{"formula": "Li₇N₂F", "sg": "Cmcm", "xc": "r²SCAN", "magnetic moment per atom [Bohr magnetons per atom]": 0.00}
{"formula": "MnLiCl₃", "sg": "R3c", "xc": "r2SCAN+U", "mean atomic volume [Å^3/atom]": 20.5}
{"formula": "HgTlF₃", "sg": "Pnma", "xc": "r²SCAN", "mean atomic volume [Å^3/atom]": 17.0}
{"formula": "H3IO2", "sg": "P1", "xc": "PBE+D3", "mean atomic volume [Å^3/atom]": 14.2}